Simulation summary

ZnCoIr2 (P4mm) / r²SCAN / DOS near EF (about ±0.2 eV) 0.773 states/eV per atom / ⟨vF⟩ 3.556 10⁵ m/s / electron spin polarization in an energy window around EF -11.13 % / largest on-site spin moment 1.670 μB
IrNa2F6 (P-31m) / HSE / theoretical widest gap in the density of states around EF 2.421 eV / theoretical E_LUMO − E_HOMO 2.061 eV / largest on-site spin moment 0.638 μB
Na2SO3 (P-3), V_Na^{0} (site 3 of 3), 36 atoms/cell / GGA-PBEsol / cell spin magnetic moment 1 μB / largest on-site spin moment 0.121 μB
Ni4Pt7 (P-1) / SevenNet-0 (machine-learned potential) / formation energy from the elements -0.1 eV atom⁻¹
Ni3In (P63/mmc), Ru substituting for In, 1 in 6 / r²SCAN / unit cell dimension a 5.240 Å / cell length c 4.189 Å / average bond length at the dopant site (12 nearest neighbors) 2.563 Å / volume change per atom -1.652 %
PdAu4Ag4 (I4/mmm) / EAM (force field) / bulk modulus K 139 GPa
ZnAgNiLa2 (P21/m) / GGA-PBEsol / bulk modulus K 59 GPa
Al7Ag5Sr (Imm2), Pd_Ag (12-fold site), with 10% palladium / r2SCAN+SOC / DOS near EF (about ±0.4 eV) 0.254 states/eV per atom
RhPCl2, Si_P in a sheet, site fraction 1/9 / GGA-PBEsol / cell spin magnetic moment 1 μB / largest on-site spin moment 0.175 μB
WCl2Br2 (Immm), neutral Br vacancy (site 1 of 2), 30-atom cell / r2SCAN+rVV10 (remark: doubtful) / cell spin magnetic moment 0.042 μB / largest on-site spin moment 0.063 μB
Ga5Ba5Si (P-6m2), Ge_Si, site fraction 1/4 / PET-MAD-S 1.6 (machine-learned potential) / substitution energy E_sub -0.7 eV
Mg2AlGa3O8 (Cm) / evGW0@r2SCAN / theoretical bandgap 5.7 eV